Q: What does r2SCAN give for the scandium zirconium ruthenium silicide Sc2ZrRu5Si2 (P4/mbm, No. 127)?
A: The absorption cross section per unit volume of a small sphere in water from 400 to 700 nm is 9.5 μm²/μm³ and the absorption cross section per unit volume of a small sphere in water from 700 to 1350 nm is 5.8 μm²/μm³.

Task: estimate the r2SCAN+rVV10 result for Cs2IF (P4/nmm).
Answer: computed E_g (direct) 4.60 eV and computed E_g^SOC 4.29 eV

Task: estimate the r2SCAN+rVV10 shifted to the HSE06 gap result for the cesium rubidium telluride CsRbTe5 (Cm, No. 8).
Answer: refractive index (589 nm, nearly ⊥ bc plane) 2.09, b-axis refractive index at 589 nm 4.50 and n (λ = 589 nm, E at 8° to c) 4.83

Q: What does r2SCAN give for Pt2FeGa intermetallic (I4/mmm, No. 139)?
A: The net spin moment is 0.87 μB per atom.

Q: What does r2SCAN give for the potassium platinum hydride K2PtH6 (Fm-3m, No. 225)?
A: The K_0 is 18 GPa.

Q: What does r2SCAN give for the magnesium hafnium zirconium nitride MgHfZr2N4 (P2/m, No. 10)?
A: The elastic constant C44 is 171 GPa, the elastic constant C55 is 165 GPa, the elastic constant C66 is 166 GPa, the elastic constant C15 is -12.8 GPa, the elastic constant C25 is 7.2 GPa and the elastic constant C35 is -4.6 GPa.

Q: What does r2SCAN give for Sr2AuSi (Amm2)?
A: The imaginary part of the dielectric constant due to interband transitions at 0.5 eV is 21, the imaginary part of the dielectric constant due to interband transitions at 0.75 eV is 13, the imaginary part of the dielectric constant due to interband transitions at 1 eV is 11, the imaginary part of the dielectric constant due to interband transitions at 1.25 eV is 18, the imaginary part of the dielectric constant due to interband transitions at 1.5 eV is 16 and the imaginary part of the dielectric constant due to interband transitions at 2 eV is 13.

Task: estimate the r2SCAN result for Sc5Hf2Zr5 intermetallic (P-1, No. 2).
Answer: average Bader volume per Sc atom 14.5 Å^3, average Bader volume per Hf atom 34.7 Å^3 and average Bader volume per Zr atom 28.2 Å^3

Task: estimate the r2SCAN+U result for the cobalt manganese platinum oxide CoMnPtO6 (P-31c, No. 163).
Answer: density of states at the Fermi level with spin-orbit coupling 0.37 per eV per atom

Q: What does r2SCAN+U give for the rubidium cobalt fluoride Rb3Co2F7 (I4/mmm, No. 139)?
A: The net spin moment is 0.00 μB per atom.

Q: What does r2SCAN give for L12 Fe3Al (Pm-3m)?
A: The density is 6.68 g/cm3.
Experimentally, Fe3Al (Fm-3m) has a density of 6.72 g/cm³.

Q: What does r2SCAN give for the titanium indium nitride Ti2InN (R-3m, No. 166)?
A: The reflectivity at 450 nm is 52 %, the reflectivity at 550 nm is 55 %, the reflectivity at 633 nm is 51 % and the reflectivity at 650 nm is 52 %.

Task: estimate the r2SCAN result for YZnGa intermetallic (Immm, No. 71).
Answer: reflectivity at 450 nm 41 %, reflectivity at 550 nm 42 %, reflectivity at 633 nm 52 % and reflectivity at 650 nm 54 %

Q: What does r2SCAN give for MnNi3Ga2 intermetallic (P4/mmm, No. 123)?
A: The Mn 3d orbital occupancy per atom is 5.6, the mean energy of the filled manganese 3d states measured from the Fermi level is -2.96 eV, the Ni 3d orbital occupancy per atom is 8.9, the mean energy of the filled nickel 3d states measured from the Fermi level is -2.27 eV, the Ga 4s orbital occupancy per atom is 1.1 and the mean energy of the filled gallium 4s states measured from the Fermi level is -7.76 eV.

Q: What does r2SCAN+U give for the rubidium nickel palladium oxide Rb2NiPd2O6 (C2/m, No. 12)?
A: The electron effective mass for density of states calculations is 3.7 m₀, the conduction band effective density of states N_c at 300 K is 1.8e+20 cm^-3, the energy offset of the next same-spin conduction band is 0.09 eV, the hole effective mass is 14 m₀, the m_h* (DOS) is 19 m₀ and the effective density of states for holes at T = 300 K is 2e+21 cm^-3.

Q: What does r2SCAN give for FeCu2Al4 intermetallic (I4/mmm, No. 139)?
A: The elastic constant C11 is 236 GPa, the elastic constant C12 is 27.6 GPa, the elastic constant C13 is 83.5 GPa, the elastic constant C33 is 220 GPa, the elastic constant C44 is 90.4 GPa and the elastic constant C66 is 46.3 GPa.